| compound | space group | system | theory | remark | result |
|---|---|---|---|---|---|
| KCaBr₃ (010) | Pnma | KBr termination above Br, from the bulk band edges | HSE06 | - | ionization energy 7.02 eV |
| ordered AgGaSe₀.₅S₁.₅ | C2 | vacancy on the S sublattice, 4c (0.25, 0.23, 0.29) | HSE06 | - | (+2/0) thermodynamic transition level above the valence band edge 0.81 eV; (+2/0) thermodynamic transition level below the conduction band edge 1.22 eV; (0/-1) thermodynamic transition level above the valence band edge 1.71 eV; (0/-1) thermodynamic transition level below the conduction band edge 0.32 eV |
| BaAg (100) | Pnma | Ba termination above Ag | r2SCAN | - | mean in-plane tensile surface stress 0.7 N/m |
| LiTaO2 | P63/mmc | (0001) surface, ending in half a plane of Li over O, from the bulk band edges | r2SCAN | The ionisation energy lies outside the usual range, so it may be wrong | ionization energy 1.27 eV |
| Dion–Jacobson CsBa₂Ta₃O₁₀ | - | interstitial O, optimal growth conditions for forming the defect | r2SCAN with HSE06 band edges | - | ΔHf (EF = E_VBM + Eg/2) 1.88 eV |
| Pr(HF)(BF₄)₂F (101̄) | P2₁/m | F (out of 4 F) termination above F (out of F₂B), H, FB (out of F₂B), 3 F (out of 4 F) and FB, from the bulk band edges | HSE06 | 4f levels left out | conduction band minimum below the vacuum level 2.18 eV |
| CrAsTe₄ | P2/m | - | r2SCAN+rVV10 | - | E_exf 23.8 meV/Å^2; E_exfol/atom 111 meV per atom; exfoliation energy without layer relaxation 32.3 meV/Å^2; monolayer density of states at the Fermi level 0.33 per eV per atom; monolayer WF 5.25 eV |
| tetragonal scheelite BiVO₄ | - | substitutional N on the O site, optimal growth conditions for forming the defect | r2SCAN with HSE06 band edges | - | formation energy in the +3 charge state with the Fermi level at the valence band maximum -1.13 eV; formation energy in the +2 charge state with the Fermi level at the valence band maximum 0.16 eV; formation energy in the 0 charge state with the Fermi level at the valence band maximum 3.35 eV; formation energy in the -1 charge state with the Fermi level at the valence band maximum 4.44 eV |
| W3CoB3 | Cmcm | (001) surface, ending in Co over WB and, on the other side, ending in WB over WB and WB | r2SCAN | - | averaged surface energy E_surf 3.90 J/m^2; average tensile surface stress (τ11 + τ22)/2 4.4 N/m |
| Cu₂ZnSnSeS₃ | P1 | substitutional Mn on the Sn site | r2SCAN with HSE06 band edges | further charges may be stable | unpaired-spin count for q = 0 3; unpaired-spin count for q = -1 4; unpaired-spin count for q = -2 5 |
| Ge4SeS3 | Pm | (103) surface, ending in S (out of GeSeS) over Ge, Ge, half a plane of S and GeSeS, from the bulk band edges | r2SCAN+rVV10 | - | conduction band minimum below the vacuum level 4.13 eV |
| CaLa₂C (101̄1) | P3̄m1 | half a plane of Ca termination above La | r2SCAN | - | surface energy 0.66 J/m^2 |
| ilmenite-type CuVO3 | R-3 | Cu on V's site | r2SCAN with HSE06 band edges | further charges may be stable | ZPL position for hole capture by a center of charge -3 0.99 eV; structural relaxation energy after a defect of charge -3 captures a hole 0.01 eV; emission peak energy for radiative hole capture in charge state -3 0.98 eV; full width at half maximum of the emission band at room temperature for hole capture at charge -3 0.05 eV |
| YPtSb | F4̄3m | vacancy on the Y sublattice, optimal growth conditions for forming the defect | r2SCAN with HSE06 band edges | - | ΔHf (EF = E_VBM + Eg/2) 1.20 eV |
| AuPS₄ (110) | P1̄ | S termination above S and S | r2SCAN+rVV10 | - | surface energy 0.11 J/m^2 |
| Y3Ag2Zn9 | Immm | (011) surface, ending in half a plane of Zn over Zn and YAgZn | r2SCAN | - | perpendicular relaxation of the outermost zinc atoms away from the slab's central plane -0.31 Å |